Relaxed structures from a DFT study of these cases:
- an O vacancy with added H near the interface of amorphous La2O3 on amorphous SiO2
- an O vacancy near the interface of amorphous La2O3 on amorphous SiO2

They can include metastable forms and reference structures, such as a clean host or a free molecule. Learned potentials proposed many of the starting structures, and made any amorphous part.

A periodic cell (HLa36O123Si35, charge +1), relaxed in r2SCAN:
195
Lattice="11 0 0 0 11 0 0 0 26.0342" pbc="T T T"
Si 1.309 3.917 0.054
La 4.862 10.423 0.094
O 5.675 8.081 0.186
O 0.916 8.22 0.309
La 1.287 0.871 0.45
O 7.356 10.827 0.63
O 9.941 0.362 0.819
La 8.664 3.001 0.783
O 0.059 3.256 0.843
O 2.671 3.377 0.832
La 10.264 6.486 0.906
O 2.963 10.448 1.087
La 2.759 7.017 1.375
O 6.076 3.276 1.562
O 8.754 4.978 2.195
La 7.224 8.969 2.494
O 5.333 10.524 2.463
O 0.855 6.1 2.586
O 9.497 8.29 2.571
O 8.582 2.034 2.849
O 1.268 0.951 2.909
La 6.462 5.298 2.859
O 4.093 5.724 2.897
La 10.042 0.039 3.289
La 2.721 3.811 3.33
La 6.332 1.498 3.448
O 2.682 8.273 3.39
La 3.072 10.598 3.487
O 4.06 2.192 4.101
O 6.389 7.472 4.06
La 9.643 3.896 4.213
La 0.197 7.571 4.223
O 7.897 10.259 4.361
O 6.98 4.018 4.605
O 1.001 3.643 4.883
O 0.369 9.858 4.892
O 10.104 1.647 5.047
La 4.007 7.142 4.958
O 3.593 4.913 5.593
O 10.014 5.774 5.64
O 6.288 1.377 5.79
La 1.229 1.491 5.801
O 3.016 10.686 5.995
O 1.811 7.338 6.091
La 7.413 8.52 6.1
La 5.323 3.451 6.212
La 8.456 0.986 6.484
La 1.445 5.106 6.77
O 5.26 8.159 6.876
La 1.325 9.416 7.071
O 8.743 3.07 7.607
O 10.592 0.132 7.736
O 1.513 2.762 7.744
O 7.386 10.282 7.669
La 4.869 10.559 7.685
La 8.812 5.579 7.774
O 8.874 7.9 7.821
O 6.273 4.93 8.093
O 5.017 2.004 8.322
O 10.925 5.212 8.616
O 2.822 9.895 8.677
O 2.921 5.404 8.86
La 4.861 6.793 9.046
La 10.577 2.783 9.21
La 9.31 9.788 9.188
La 7.022 2.94 9.289
La 3.181 2.956 9.403
O 5.214 9.112 9.836
O 8.881 1.316 10.069
O 8.597 4.5 10.152
La 1.18 6.081 10.442
O 0.158 8.535 10.557
O 1.166 3.671 10.759
O 2.65 1.219 10.937
La 2.878 9.806 10.896
O 6.166 6.561 11.157
O 3.219 7.268 11.163
O 8.533 9.776 11.477
O 6.549 2.412 11.61
O 4.19 3.812 11.576
La 6.391 8.832 11.723
La 8.075 5.336 12.134
La 8.524 1.105 12.252
O 4.865 10.547 12.43
Si 5.416 3.184 12.458
La 2.014 2.579 12.593
O 10.67 6.219 12.645
La 10.328 8.726 12.694
La 4.275 6.097 12.799
O 0.008 1.457 13.037
O 1.596 9.739 13.1
O 8.884 3.329 13.247
O 6.042 4.448 13.243
O 1.954 5.03 13.267
O 4.655 2.086 13.441
O 8.243 7.551 13.493
Si 4.796 0.476 13.717
Si 0.569 5.613 13.851
O 5.717 7.712 13.974
O 9.542 10.671 14.108
O 3.432 0.181 14.548
Si 10.64 0.782 14.47
Si 2.11 10.225 14.534
O 6.212 0.303 14.566
Si 9.472 3.469 14.725
O 10.724 4.522 14.74
Si 7.161 7.709 14.691
O 0.931 6.865 14.901
O 0.953 0.159 15.238
O 9.995 2.044 15.358
O 3.502 6.353 15.406
O 2.526 8.908 15.402
O 7.415 9.109 15.533
O 8.237 4.009 15.667
Si 2.215 7.374 15.738
O 7.372 6.52 15.819
Si 6.78 10.538 15.881
O 5.562 4.667 16.141
Si 7.162 5.012 16.329
O 7.874 0.532 16.647
Si 4.177 5.38 16.566
O 3.011 4.299 16.922
O 5.525 10.352 16.884
O 2.087 7.316 17.357
O 0.852 2.887 17.661
O 4.466 6.341 17.838
Si 8.676 0.962 17.949
O 7.459 4.793 17.94
O 10.278 0.636 18.004
Si 2.264 3.574 18.153
O 9.148 2.657 18.338
Si 3.354 7.408 18.38
O 3.991 8.875 18.45
Si 5.188 9.938 18.399
Si 10.819 2.071 18.563
O 3.252 2.405 18.648
Si 8.518 4.171 18.967
H 9.753 4.947 19.083
O 6.547 9.33 19.08
O 4.744 0.272 19.196
O 7.901 0.554 19.284
O 1.809 4.596 19.327
Si 3.678 1.319 19.77
O 2.873 6.942 19.823
Si 7.586 10.131 20.031
O 0.261 2.096 20.107
O 2.35 0.527 20.249
O 9.008 9.391 20.244
O 7.871 3.825 20.383
Si 2.426 5.548 20.497
O 4.348 2.14 20.987
O 3.726 4.76 21.022
Si 1.065 1.026 21.106
O 0.233 8.234 21.189
O 0.015 10.844 21.287
Si 10.201 9.461 21.368
O 6.822 10.436 21.405
O 1.402 5.963 21.687
Si 4.381 3.53 21.816
Si 7.494 3.724 21.964
O 5.9 3.902 22.141
Si 1.256 7.509 22.231
O 2.768 8.131 22.186
O 1.623 1.692 22.457
O 7.943 2.257 22.491
O 8.184 4.909 22.789
O 9.477 9.427 22.788
O 4.676 9.721 22.921
Si 6.221 10.166 22.863
O 3.58 3.336 23.209
Si 3.801 8.421 23.379
O 7.074 9.043 23.643
O 6.264 0.554 23.697
O 4.83 7.238 23.739
O 0.76 7.78 23.739
Si 2.455 2.245 23.762
Si 7.487 1.629 23.929
O 8.864 7.118 23.933
Si 8.638 8.694 23.931
Si 8.234 5.646 24.241
O 8.728 0.823 24.6
O 1.357 3.062 24.638
O 0.875 10.362 24.704
O 3.303 1.325 24.773
O 2.993 8.745 24.759
O 6.954 2.76 24.907
O 6.742 5.893 24.869
Si 1.285 8.856 24.921
Si 5.44 6.826 25.217
O 9.131 4.936 25.33
O 9.044 9.26 25.387
La 4.828 3.519 25.758
O 1.291 5.494 25.932
O 4.429 5.794 25.93
Si 8.778 10.801 25.91

A periodic cell (HLa36O123Si35, charge +1), relaxed in r2SCAN:
195
Lattice="11 0 0 0 11 0 0 0 26.0342" pbc="T T T"
Si 1.335 3.896 0.062
La 4.893 10.418 0.096
O 5.718 8.07 0.238
O 0.967 8.206 0.329
La 1.317 0.862 0.469
O 7.388 10.813 0.607
O 9.965 0.375 0.818
La 8.695 2.988 0.774
O 2.705 3.352 0.824
O 0.093 3.265 0.887
La 10.302 6.466 0.9
O 2.997 10.45 1.093
La 2.795 6.997 1.389
O 6.093 3.252 1.536
O 8.765 4.977 2.174
La 7.245 8.953 2.483
O 5.364 10.522 2.453
O 0.877 6.087 2.584
O 9.521 8.287 2.567
O 8.598 2.03 2.839
La 6.463 5.287 2.83
O 1.291 0.94 2.927
O 4.102 5.703 2.916
La 10.05 0.034 3.292
La 2.717 3.791 3.326
La 6.351 1.496 3.441
O 2.706 8.267 3.393
La 3.104 10.596 3.495
O 4.079 2.192 4.091
O 6.401 7.462 4.051
La 9.649 3.896 4.2
La 0.207 7.567 4.217
O 7.906 10.262 4.356
O 6.981 4.003 4.578
O 0.999 3.633 4.882
O 0.358 9.848 4.902
O 10.097 1.646 5.045
La 4.016 7.129 4.964
O 3.584 4.902 5.602
O 10.021 5.773 5.63
O 6.278 1.366 5.789
La 1.218 1.484 5.812
O 3.008 10.689 5.989
O 1.818 7.339 6.093
La 7.411 8.537 6.092
La 5.321 3.448 6.196
La 8.448 1.001 6.486
La 1.438 5.106 6.765
O 5.255 8.171 6.869
La 1.314 9.412 7.07
O 8.726 3.091 7.6
O 10.587 0.158 7.731
O 1.502 2.772 7.745
O 7.379 10.293 7.669
La 4.859 10.572 7.681
La 8.805 5.597 7.759
O 8.889 7.92 7.798
O 6.263 4.954 8.079
O 5.005 2.024 8.316
O 10.91 5.223 8.609
O 2.797 9.936 8.672
O 2.902 5.415 8.863
La 4.842 6.803 9.034
La 10.564 2.796 9.201
La 9.303 9.808 9.179
La 7.005 2.972 9.283
La 3.166 2.967 9.404
O 5.183 9.131 9.816
O 8.862 1.347 10.061
O 8.576 4.533 10.153
La 1.155 6.092 10.439
O 0.138 8.566 10.546
O 1.139 3.69 10.757
O 2.619 1.24 10.941
La 2.837 9.826 10.888
O 6.136 6.586 11.148
O 3.184 7.293 11.153
O 8.505 9.811 11.456
O 6.524 2.452 11.607
O 4.161 3.844 11.571
La 6.36 8.867 11.699
La 8.045 5.362 12.132
La 8.5 1.14 12.245
O 4.826 10.571 12.424
Si 5.385 3.216 12.455
La 1.983 2.602 12.595
O 10.629 6.246 12.651
La 10.291 8.757 12.681
La 4.241 6.128 12.788
O 10.981 1.477 13.046
O 1.55 9.749 13.096
O 6.004 4.479 13.248
O 8.837 3.362 13.272
O 1.915 5.055 13.264
O 4.618 2.115 13.429
O 8.195 7.611 13.456
Si 4.741 0.504 13.708
Si 0.532 5.637 13.854
O 5.671 7.757 13.95
O 9.487 10.703 14.092
O 3.361 0.226 14.522
Si 10.591 0.803 14.476
Si 2.059 10.242 14.529
O 6.134 0.327 14.586
Si 9.439 3.489 14.746
O 10.687 4.55 14.749
Si 7.118 7.763 14.657
O 0.906 6.888 14.901
O 0.888 0.146 15.247
O 9.961 2.063 15.363
O 3.482 6.378 15.408
O 2.507 8.931 15.393
O 7.359 9.146 15.523
O 8.208 4.026 15.71
Si 2.191 7.398 15.732
O 7.352 6.563 15.763
Si 6.709 10.561 15.894
O 5.55 4.705 16.162
Si 7.147 5.08 16.316
Si 4.147 5.395 16.565
O 7.788 0.553 16.684
O 2.969 4.321 16.909
O 5.467 10.366 16.918
O 2.058 7.34 17.351
O 0.762 3.002 17.837
O 7.501 4.987 17.947
O 4.424 6.336 17.855
Si 7.922 1.327 18.067
Si 2.287 3.531 18.141
O 6.757 2.445 18.337
O 9.101 2.631 18.397
Si 3.314 7.409 18.386
Si 5.171 9.92 18.436
O 3.281 2.309 18.463
O 3.973 8.861 18.484
Si 7.692 3.685 18.837
Si 10.674 3.075 19.04
O 6.562 9.308 19.049
O 4.729 0.225 19.282
O 8.158 0.38 19.315
H 10.311 4.435 19.432
O 2 4.468 19.45
Si 3.647 1.336 19.706
O 2.808 6.939 19.817
Si 7.668 9.991 20.017
O 2.276 0.637 20.193
O 0.11 2.183 20.297
O 9.036 9.175 20.276
O 7.775 3.927 20.4
Si 2.517 5.544 20.558
O 4.288 2.254 20.872
Si 0.996 1.043 21.102
O 3.888 4.909 21.116
O 0.318 8.189 21.218
O 10.999 10.797 21.178
Si 10.25 9.387 21.36
O 6.893 10.338 21.381
O 1.465 5.91 21.739
Si 4.375 3.551 21.828
Si 7.484 3.729 22.005
O 2.847 8.064 22.217
O 5.896 3.788 22.264
Si 1.325 7.465 22.27
O 1.587 1.585 22.5
O 8.024 2.276 22.478
O 8.164 4.938 22.794
O 9.561 9.407 22.802
Si 6.292 10.126 22.848
O 4.746 9.679 22.933
O 3.498 3.321 23.161
Si 3.872 8.386 23.408
O 6.329 0.543 23.629
O 7.147 9.027 23.661
Si 2.433 2.199 23.761
O 4.903 7.212 23.79
O 0.827 7.757 23.77
Si 7.546 1.612 23.902
Si 8.713 8.682 23.943
O 8.941 7.104 23.957
Si 8.291 5.642 24.258
O 8.778 0.798 24.578
O 1.345 3.008 24.663
O 0.93 10.345 24.724
O 3.338 1.321 24.763
O 3.054 8.731 24.779
O 6.999 2.728 24.891
O 6.827 5.902 24.942
Si 1.343 8.842 24.943
O 9.208 4.894 25.302
Si 5.505 6.81 25.272
O 9.11 9.251 25.401
La 4.855 3.482 25.732
O 1.337 5.473 25.924
Si 8.818 10.793 25.903
O 4.502 5.765 25.977

A periodic cell (HLa36O123Si35, net moment 1 μB), relaxed in r2SCAN:
195
Lattice="11 0 0 0 11 0 0 0 26.0342" pbc="T T T"
Si 1.312 3.955 0.025
La 4.868 10.477 0.144
O 5.734 8.018 0.294
O 0.912 8.232 0.308
La 1.357 0.897 0.469
O 7.425 10.802 0.686
O 9.996 0.389 0.807
La 8.686 3.041 0.799
O 0.066 3.307 0.832
O 2.653 3.397 0.809
La 10.3 6.494 0.908
O 2.939 10.336 1.118
La 2.806 7.09 1.351
O 6.228 3.425 1.56
O 8.813 5.001 2.228
La 7.244 8.993 2.526
O 0.927 6.13 2.573
O 9.538 8.293 2.558
O 5.352 10.464 2.555
La 6.476 5.407 2.793
O 1.296 0.989 2.923
O 8.557 2.025 2.874
O 4.102 5.777 2.923
La 10.06 0.062 3.27
La 6.24 1.603 3.283
La 2.675 3.914 3.276
O 2.674 8.283 3.41
La 3.087 10.574 3.483
O 6.389 7.517 4.105
O 4.011 2.321 4.161
La 0.22 7.595 4.196
La 9.563 3.921 4.26
O 8.024 10.17 4.468
O 6.955 4.136 4.576
O 0.97 3.728 4.843
O 0.432 9.896 4.849
O 10.153 1.659 5.04
La 4.013 7.167 4.974
O 6.329 1.441 5.64
O 3.566 4.976 5.627
La 1.312 1.556 5.667
O 9.974 5.823 5.664
O 3.047 10.703 6.018
La 5.3 3.456 6.131
O 1.788 7.378 6.106
La 7.439 8.475 6.119
La 8.422 0.953 6.375
La 1.424 5.143 6.751
O 5.267 8.139 6.919
La 1.305 9.475 7.046
O 8.737 3.052 7.578
O 1.554 2.76 7.672
O 7.38 10.296 7.655
La 4.858 10.511 7.71
O 10.584 0.168 7.794
La 8.799 5.575 7.802
O 8.865 7.894 7.904
O 6.252 4.927 8.116
O 5.031 1.979 8.276
O 10.913 5.173 8.61
O 2.824 9.786 8.673
O 2.903 5.392 8.874
La 4.851 6.776 9.031
La 10.598 2.682 9.092
La 7.021 2.92 9.248
La 9.284 9.818 9.193
La 3.194 2.949 9.344
O 5.216 9.101 9.849
O 8.896 1.314 10.078
O 8.55 4.512 10.147
La 1.161 6.027 10.43
O 0.184 8.568 10.6
O 1.155 3.623 10.708
O 2.639 1.183 10.867
La 2.817 9.753 10.889
O 6.139 6.554 11.18
O 3.19 7.244 11.183
O 4.179 3.784 11.55
O 8.515 9.779 11.495
O 6.536 2.378 11.587
La 6.369 8.827 11.731
La 8.054 5.324 12.123
La 8.529 1.111 12.247
Si 5.403 3.153 12.432
La 2.005 2.542 12.524
O 4.808 10.5 12.457
O 10.653 6.201 12.642
La 10.317 8.721 12.698
La 4.265 6.071 12.788
O 0.005 1.454 13.063
O 1.575 9.757 13.12
O 6.025 4.41 13.23
O 8.87 3.326 13.261
O 1.929 4.991 13.258
O 4.635 2.058 13.416
O 8.231 7.538 13.503
Si 4.766 0.455 13.723
Si 0.555 5.593 13.844
O 5.702 7.687 13.992
O 9.528 10.672 14.126
Si 10.627 0.779 14.491
O 3.413 0.187 14.583
O 6.187 0.289 14.57
Si 2.091 10.229 14.555
Si 9.459 3.466 14.736
Si 7.148 7.695 14.697
O 10.702 4.527 14.758
O 0.929 6.853 14.887
O 0.932 0.151 15.271
O 9.981 2.044 15.376
O 3.492 6.345 15.402
O 2.512 8.903 15.409
O 7.399 9.099 15.539
O 8.222 3.998 15.683
Si 2.205 7.365 15.73
O 7.366 6.514 15.836
Si 6.762 10.526 15.882
O 5.551 4.662 16.143
Si 7.15 5.006 16.339
Si 4.168 5.378 16.563
O 7.852 0.524 16.65
O 3.002 4.301 16.926
O 5.513 10.34 16.893
O 2.076 7.305 17.351
O 0.836 2.9 17.646
O 4.459 6.341 17.834
Si 8.662 0.949 17.947
O 10.266 0.634 17.985
O 7.439 4.787 17.953
Si 2.253 3.569 18.152
O 9.127 2.648 18.327
Si 3.342 7.402 18.378
Si 5.179 9.93 18.41
Si 10.802 2.074 18.537
O 3.979 8.869 18.455
O 3.234 2.385 18.625
Si 8.506 4.16 18.97
H 9.746 4.932 19.068
O 6.538 9.322 19.091
O 4.731 0.265 19.202
O 7.903 0.534 19.29
O 1.812 4.58 19.34
Si 3.664 1.317 19.766
O 2.856 6.935 19.817
Si 7.586 10.113 20.044
O 0.242 2.103 20.078
O 2.333 0.53 20.245
O 9.009 9.367 20.244
O 7.877 3.815 20.39
Si 2.424 5.544 20.507
O 4.335 2.153 20.967
O 3.736 4.772 21.028
Si 1.04 1.041 21.087
O 0.271 8.254 21.188
O 10.992 10.857 21.26
Si 10.209 9.458 21.367
O 6.827 10.416 21.419
O 1.393 5.962 21.688
Si 4.382 3.531 21.82
Si 7.504 3.709 21.978
O 5.908 3.88 22.136
Si 1.276 7.512 22.244
O 2.81 8.077 22.215
O 1.578 1.74 22.422
O 7.963 2.239 22.487
O 8.195 4.899 22.792
O 9.486 9.431 22.784
O 4.693 9.696 22.935
Si 6.23 10.164 22.888
O 3.573 3.328 23.199
Si 3.825 8.399 23.425
O 6.266 0.567 23.696
Si 2.418 2.262 23.74
O 0.758 7.807 23.736
O 7.097 9.059 23.676
O 4.852 7.235 23.831
Si 7.514 1.618 23.937
O 8.883 7.12 23.897
Si 8.662 8.696 23.94
Si 8.261 5.651 24.242
O 8.737 0.782 24.594
O 1.338 3.105 24.607
O 3.229 1.295 24.721
O 0.875 10.384 24.711
O 2.983 8.746 24.771
O 7.019 2.771 24.901
O 6.788 5.899 24.883
Si 1.283 8.88 24.927
O 9.18 4.953 25.319
Si 5.477 6.784 25.301
O 9.092 9.251 25.393
La 4.845 3.374 25.798
O 1.315 5.534 25.906
Si 8.826 10.792 25.927
O 4.481 5.736 26.005

A periodic cell (HLa36O123Si35, charge +3), relaxed in r2SCAN:
195
Lattice="11 0 0 0 11 0 0 0 26.0342" pbc="T T T"
Si 1.24 3.915 0.104
La 4.842 10.411 0.122
O 5.614 8.056 0.223
O 0.843 8.244 0.338
La 1.248 0.853 0.501
O 7.309 10.848 0.646
O 9.892 0.385 0.826
La 8.616 2.992 0.815
O -0.001 3.236 0.891
O 2.617 3.413 0.869
La 10.199 6.506 0.92
O 2.93 10.403 1.096
La 2.689 7.017 1.384
O 5.958 3.273 1.662
O 8.696 4.995 2.183
La 7.201 8.982 2.52
O 5.308 10.51 2.488
O 0.743 6.078 2.617
O 9.503 8.373 2.675
O 1.194 0.881 2.898
O 8.526 2.005 2.872
O 4.107 5.811 2.879
La 6.446 5.308 2.957
La 9.997 0.023 3.286
La 2.834 3.859 3.336
O 2.546 8.244 3.398
La 6.283 1.498 3.513
La 3.061 10.554 3.469
La 9.755 3.94 4.127
O 6.407 7.491 4.092
O 3.878 2.063 4.211
La 0.222 7.585 4.265
O 7.879 10.287 4.394
O 6.919 3.916 4.63
O 1.076 3.661 4.817
O 10.143 1.713 5.018
La 4.015 7.296 4.997
O 0.43 9.949 5.029
La 1.273 1.505 5.638
O 3.703 4.992 5.557
O 10.016 5.755 5.6
O 6.202 1.309 5.864
O 3.349 10.088 5.872
La 7.524 8.447 6.098
O 1.828 7.367 6.206
La 5.345 3.493 6.306
La 8.446 1.02 6.413
La 1.581 5.05 6.759
O 5.413 8.041 6.934
La 1.471 9.504 7.042
O 1.595 2.682 7.594
O 7.507 10.26 7.637
La 5.033 10.568 7.551
O 8.767 3.023 7.655
O 10.605 0.329 7.774
La 8.941 5.56 7.794
O 9.019 7.889 7.821
O 6.412 4.936 8.041
O 5.175 2.013 8.372
O 0.052 5.034 8.586
O 2.832 10.843 8.595
O 3.051 5.228 8.752
La 4.933 6.63 8.939
La 10.624 2.598 9.067
La 9.431 9.828 9.109
La 3.127 2.267 9.316
La 7.086 3.009 9.357
O 5.028 9.159 9.742
O 8.885 1.31 10.171
O 8.693 4.593 10.154
La 1.43 5.708 10.363
O 0.404 8.822 10.401
La 2.74 9.68 10.63
O 1.356 3.36 10.718
O 3.27 7.189 10.947
O 6.24 6.517 11.085
O 2.89 0.968 11.3
O 8.65 9.675 11.399
La 6.459 8.825 11.468
O 4.297 3.814 11.617
O 6.8 2.76 11.728
La 8.141 5.305 12.14
La 8.378 0.957 12.265
O 6.063 0.005 12.426
Si 5.544 3.338 12.546
La 10.452 8.643 12.531
La 2.369 2.606 12.637
O 10.692 6.14 12.555
La 4.351 6.221 12.697
O 1.773 9.531 12.94
O 2.1 5.174 13.018
O 0.054 1.926 13.244
O 6.054 4.619 13.389
O 4.868 2.161 13.515
O 8.864 3.279 13.516
O 8.259 7.536 13.48
Si 5.278 0.582 13.689
Si 0.716 5.633 13.693
O 5.703 7.953 13.742
O 9.996 10.617 13.925
O 3.908 10.807 14.068
Si 2.446 10.134 14.247
Si 10.241 3.035 14.257
Si 10.959 0.74 14.471
O 0.134 4.344 14.545
Si 7.09 7.802 14.565
H 7.942 3.713 14.795
O 0.947 6.89 14.768
O 1.48 0.335 14.867
O 6.386 0.573 14.898
O 2.585 8.952 15.349
O 3.464 6.421 15.351
O 10.302 1.899 15.47
O 7.37 9.148 15.471
O 7.881 3.999 15.737
O 7.023 6.596 15.712
Si 2.182 7.438 15.662
Si 6.878 10.556 16.047
O 5.312 4.619 16.182
Si 6.865 5.105 16.253
Si 3.972 5.41 16.534
O 8.132 0.274 16.822
O 2.727 4.39 16.807
O 5.602 10.416 17.046
O 1.977 7.381 17.276
O 0.927 2.711 17.911
O 7.238 5.02 17.931
O 4.264 6.285 17.863
Si 8.695 0.993 18.123
O 8.517 2.642 18.131
Si 2.245 3.647 18.141
O 10.297 0.731 18.356
Si 3.205 7.425 18.355
O 3.919 8.854 18.388
O 3.428 2.587 18.517
Si 5.095 9.934 18.485
Si 7.838 3.878 18.815
Si 0.392 1.698 19.01
O 4.417 0.208 19.266
O 6.396 9.349 19.266
O 7.841 0.552 19.413
O 1.786 4.604 19.355
Si 3.5 1.443 19.646
O 1.826 0.961 19.836
O 2.696 7.001 19.804
Si 7.517 10.133 20.139
O 8.941 9.374 20.303
O 7.802 3.931 20.37
O 10.944 2.204 20.501
Si 2.357 5.596 20.521
O 3.974 2.136 21.003
O 3.678 4.828 21.044
O 0.152 8.188 21.231
Si 0.822 1.105 21.367
Si 10.116 9.397 21.439
O 0.01 10.761 21.387
O 6.795 10.469 21.52
O 1.346 5.95 21.732
Si 4.232 3.536 21.816
O 5.798 3.745 22.01
Si 7.401 3.717 21.986
O 2.704 8.124 22.215
Si 1.193 7.495 22.283
O 7.907 2.271 22.497
O 1.714 1.54 22.574
O 8.008 4.935 22.804
O 9.385 9.396 22.847
Si 6.139 10.204 22.949
O 4.594 9.75 22.963
O 3.502 3.37 23.241
Si 3.746 8.422 23.407
O 6.172 0.616 23.741
O 4.809 7.262 23.742
O 0.688 7.782 23.779
O 6.983 9.105 23.768
Si 2.47 2.246 23.88
Si 7.436 1.649 23.952
O 8.716 7.113 23.988
Si 8.538 8.692 24.008
Si 8.121 5.626 24.289
O 8.668 0.81 24.595
O 1.306 3.022 24.689
O 0.853 10.377 24.705
O 2.934 8.714 24.788
O 3.353 1.373 24.88
O 6.933 2.804 24.917
O 6.632 5.829 24.942
Si 1.231 8.864 24.95
Si 5.351 6.819 25.242
O 9.07 4.916 25.326
O 9.002 9.256 25.447
La 4.803 3.553 25.822
O 1.185 5.488 25.95
O 4.282 5.809 25.891
Si 8.729 10.812 25.928

A periodic cell (HLa36O123Si35, charge +3), relaxed in r2SCAN:
195
Lattice="11 0 0 0 11 0 0 0 26.0342" pbc="T T T"
Si 1.327 3.842 0.017
O 5.602 8.04 0.171
La 4.828 10.343 0.198
O 0.906 8.145 0.315
La 1.274 0.786 0.51
O 0.068 3.14 0.74
O 7.338 10.788 0.705
O 2.657 3.3 0.849
O 9.963 0.2 0.907
La 8.709 2.939 0.861
La 10.29 6.407 0.98
O 2.907 10.33 1.135
O 6.247 3.17 1.385
La 2.779 6.953 1.39
O 8.786 4.883 2.239
La 7.237 8.85 2.534
O 5.301 10.415 2.519
O 0.899 5.998 2.61
O 9.506 8.168 2.584
O 4.132 5.604 2.836
O 1.276 0.932 2.915
O 8.633 1.972 2.864
La 6.485 5.175 2.924
La 2.678 3.752 3.391
O 2.701 8.176 3.403
La 10.062 10.981 3.38
La 6.379 1.345 3.498
La 3.006 10.512 3.556
O 4.239 2.285 4.024
O 6.424 7.347 4.08
La 9.641 3.828 4.317
La 0.236 7.497 4.258
O 7.879 10.199 4.33
O 7.065 3.91 4.649
O 0.461 9.788 4.882
O 0.996 3.545 4.986
La 4.043 7.075 4.966
O 10.06 1.575 5.115
O 3.59 4.858 5.574
O 10.083 5.752 5.655
O 6.248 1.255 5.829
La 1.153 1.435 6.005
O 3.014 10.71 5.985
O 1.871 7.303 6.114
La 7.395 8.555 6.141
La 5.319 3.395 6.191
La 8.438 1.035 6.615
La 1.458 5.08 6.816
O 5.224 8.183 6.854
La 1.371 9.362 7.095
O 8.75 3.14 7.601
O 10.615 0.106 7.67
O 7.387 10.279 7.724
La 4.867 10.626 7.669
La 8.823 5.623 7.757
O 8.922 7.941 7.782
O 1.469 2.79 7.866
O 6.28 4.986 8.058
O 5.012 2.067 8.312
O 10.934 5.289 8.642
O 2.756 10.13 8.684
O 2.931 5.426 8.868
La 4.849 6.815 9.004
La 9.375 9.801 9.182
La 10.548 2.929 9.34
La 6.998 3.037 9.295
La 3.18 2.993 9.467
O 5.135 9.194 9.774
O 8.835 1.395 10.035
O 8.629 4.566 10.126
La 1.181 6.17 10.453
O 0.163 8.589 10.53
O 1.187 3.761 10.822
La 2.915 9.919 10.889
O 2.691 1.31 11.043
O 6.158 6.622 11.086
O 3.204 7.357 11.112
O 8.569 9.864 11.443
O 6.561 2.563 11.621
O 4.186 3.909 11.642
La 6.406 8.926 11.595
La 8.075 5.433 12.091
La 8.489 1.163 12.226
O 5.023 10.709 12.397
Si 5.435 3.302 12.507
O 10.641 6.304 12.642
La 2.026 2.677 12.667
La 4.253 6.21 12.738
La 10.339 8.812 12.682
O 10.975 1.549 12.967
O 1.636 9.792 13.103
O 8.889 3.422 13.191
O 6.069 4.581 13.274
O 1.934 5.138 13.3
O 8.187 7.685 13.362
O 4.715 2.192 13.507
Si 4.885 0.572 13.724
O 5.647 7.907 13.82
Si 0.537 5.711 13.856
O 9.586 10.73 14.097
Si 10.651 0.883 14.414
O 3.523 0.192 14.528
Si 7.085 7.838 14.533
Si 2.141 10.325 14.521
O 6.287 0.42 14.615
Si 9.457 3.544 14.671
O 10.681 4.626 14.752
O 0.875 6.977 14.901
O 1.019 0.351 15.164
O 9.985 2.13 15.311
O 3.473 6.516 15.352
O 2.428 9.044 15.496
O 7.368 9.134 15.495
O 8.177 4.066 15.601
O 7.229 6.569 15.569
Si 2.154 7.488 15.737
Si 6.854 10.595 15.892
O 5.435 4.67 15.97
Si 7.016 5.078 16.046
Si 4.083 5.427 16.422
O 8.059 0.402 16.677
O 2.871 4.365 16.709
O 5.604 10.497 16.935
O 2.054 7.312 17.358
O 7.292 5.074 17.738
O 1.01 2.749 17.836
O 4.403 6.226 17.794
Si 8.717 1.017 17.987
Si 2.37 3.638 18.043
O 8.543 2.664 18.058
O 10.331 0.78 18.196
Si 3.358 7.361 18.332
O 4.054 8.795 18.288
O 3.522 2.538 18.403
Si 5.176 9.925 18.363
Si 8.143 4.074 18.568
Si 0.449 1.698 18.887
O 6.504 9.353 19.119
O 4.481 0.148 19.204
O 7.939 0.538 19.312
O 1.97 4.596 19.282
Si 3.577 1.4 19.531
O 1.901 0.935 19.715
O 2.949 6.956 19.822
O 8.646 4.408 20.02
Si 7.585 10.133 20.038
O 8.995 9.357 20.269
O 0.024 2.161 20.402
H 8.506 5.238 20.492
Si 2.502 5.56 20.488
O 4.05 2.084 20.895
O 3.776 4.766 21.083
Si 0.929 1.07 21.244
O 0.158 8.125 21.213
O 0.128 10.715 21.28
Si 10.187 9.393 21.385
O 6.82 10.437 21.419
Si 4.359 3.436 21.746
O 1.433 5.922 21.652
O 5.959 3.64 21.83
Si 1.236 7.449 22.241
O 2.723 8.125 22.171
O 8.072 2.078 22.415
O 1.816 1.484 22.474
Si 7.261 3.474 22.748
O 9.476 9.475 22.814
Si 6.218 10.021 22.841
O 8.065 4.844 22.852
O 4.659 9.667 22.892
O 3.722 3.191 23.205
Si 3.764 8.381 23.369
O 7.073 8.845 23.523
O 4.788 7.186 23.706
O 0.749 7.716 23.747
O 6.366 0.355 23.774
Si 7.583 1.409 23.839
Si 2.585 2.133 23.807
O 8.956 7.074 23.858
Si 8.642 8.639 23.902
O 6.875 2.869 24.292
Si 8.257 5.672 24.282
O 1.464 2.997 24.583
O 0.847 10.302 24.71
O 8.745 0.893 24.791
O 3.407 1.24 24.844
O 2.974 8.707 24.752
O 6.769 5.956 24.869
Si 1.269 8.797 24.935
Si 5.404 6.797 25.191
O 9.11 4.898 25.349
O 8.95 9.226 25.367
La 4.752 3.468 25.865
O 1.301 5.416 25.916
O 4.415 5.722 25.866
Si 8.764 10.722 26.02
